First-principles data

With LAK on r2SCAN geometries, we obtain for a Zn atom (bonded to 4 O at 1.96 to 1.99 Å) in a-InGaZnO (In:Ga:Zn = 1:3:6) (quenched, defect-free, sample ID 7) (remark: such values missed their lab check; a learned potential made the glass) a QCC C_Q for Zn-67 of -12.1 MHz. With r²SCAN, we obtain for a Zn atom (bonded to 3 O and 1 H; to 4 O without the defect; 1.67 Å from the defect) at an O vacancy holding one H (charge +1; as H on metal; the missing O was bonded to 5 Zn; nearest metals Zn at 1.9 Å, Zn at 2.0 Å, Zn at 2.1 Å, Zn at 2.4 Å and Zn at 2.5 Å) in indium zinc oxide (amorphous, 1 In per 2 Zn) (remark: such values missed their lab check; a learned potential made the glass) a QCC C_Q for Zn-67 of -14.5 MHz and a quadrupole asymmetry parameter η of 0.82. With LAK on r2SCAN geometries, we obtain for a Zn atom (bonded to 4 O; 3.42 Å from the defect) at interstitial H (charge -1; as H on metal; nearest metals Zn at 1.6 Å, In at 1.9 Å, Zn at 2.4 Å, Zn at 3.1 Å and Zn at 3.4 Å) in indium zinc oxide (amorphous, 1 In per 3 Zn) (remark: such values missed their lab check; a learned potential made the glass; usually not the lowest form at this charge) a QCC C_Q for Zn-67 of -21.3 MHz. With r2SCAN with semicore states, we obtain for a Zn atom (bonded to 4 O at 1.90 to 2.01 Å) in a-InGaZnO (In:Ga:Zn = 2:1:3) (quenched, defect-free, sample ID 4) (remark: such values missed their lab check; a learned potential made the glass) a QCC C_Q for Zn-67 of 20.0 MHz. Calculations on a Zn atom (bonded to 4 O; 3.45 Å from the defect) at an O vacancy holding one H (charge +1; as H on metal; the missing O was bonded to 2 Ga and 1 Zn; nearest metals Ga at 1.8 Å, Ga at 2.7 Å, Zn at 3.0 Å, Zn at 3.5 Å and Ga at 3.6 Å) in gallium zinc oxide (amorphous, 1 Ga per 1 Zn) with r²SCAN (remark: such values missed their lab check; a learned potential made the glass) yield a QCC C_Q for Zn-67 of 16.5 MHz and a quadrupole asymmetry parameter η of 0.16. Calculations on a Zn atom (bonded to 4 O; 3.45 Å from the defect) at interstitial H (charge +1; as a hydroxyl; nearest metals Zn at 2.3 Å, Zn at 2.4 Å, Zn at 2.6 Å, Zn at 2.7 Å and Zn at 2.8 Å) in indium zinc oxide (amorphous, 1 In per 5 Zn) with r²SCAN (remark: such values missed their lab check; a learned potential made the glass; includes a lasting rearrangement of the glass) yield a QCC C_Q for Zn-67 of 13.6 MHz and a quadrupole asymmetry parameter η of 0.56. With HSE06 on r2SCAN geometries, we obtain for a Zn atom (bonded to 4 O; 1.88 Å from the defect) at an O vacancy (charge +2; the missing O was bonded to 2 Ga and 1 Zn; nearest metals Zn at 1.9 Å, Ga at 2.5 Å, Ga at 2.8 Å, Ga at 2.8 Å and Ga at 3.2 Å) in gallium zinc oxide (amorphous, 2 Ga per 1 Zn) (remark: such values missed their lab check; a learned potential made the glass) a QCC C_Q for Zn-67 of 8.5 MHz. With r²SCAN, we obtain for a Zn atom (bonded to 4 O; 3.09 Å from the defect) at an O vacancy holding one H (charge -1; as H on metal; the missing O was bonded to 1 Ga and 3 Zn; nearest metals Ga at 1.7 Å, Zn at 1.8 Å, Zn at 2.3 Å, Zn at 2.6 Å and Zn at 3.1 Å) in amorphous Ga-Zn oxide (Ga:Zn = 1:5) (remark: such values missed their lab check; a learned potential made the glass; it may ionize in a larger cell; metals trap two of the electrons, and in HSE06 such forms are almost never as stable as charge +1) a QCC C_Q for Zn-67 of 18.3 MHz and a quadrupole asymmetry parameter η of 0.85.